Ba₃PBr₃ [P2₁/m] | r2SCAN meta-GGA | heat of formation: -2.13 eV atom⁻¹
LuCu₂ [Imma] | GGA-PBE | heat of formation: -0.27 eV atom⁻¹
Ca₂FeTaO₆ [R3] | r2SCAN+U | heat of formation: -3.00 eV atom⁻¹
VNi₃Al₂ [P3̄m1] | r2SCAN meta-GGA | heat of formation: -0.49 eV atom⁻¹
Ca₅Ir₉B₂Sb₂ [P6̄m2] | GGA-PBE | heat of formation: -0.55 eV atom⁻¹
W5Ge2B [I4/mcm] | r2SCAN meta-GGA | heat of formation: 0.12 eV atom⁻¹
chromium(II,III) fluoride [C2/m] | GGA-PBE | heat of formation: -2.46 eV atom⁻¹
Pb2BeO3 [R32] | r2SCAN+rVV10 | heat of formation: -1.73 eV atom⁻¹
CoMnO₂ [P4̄m2] | r2SCAN+U | heat of formation: -1.59 eV atom⁻¹
sodium zinc antimonide [P6₃mc] | GGA-PBE | heat of formation: -0.31 eV atom⁻¹
Na₆MgSe₄ [P6₃mc] | r2SCAN+rVV10 | heat of formation: -1.30 eV atom⁻¹
dipotassium sodium hexafluoroaluminate [Fm3̄m] | PBE0 | heat of formation: -3.34 eV atom⁻¹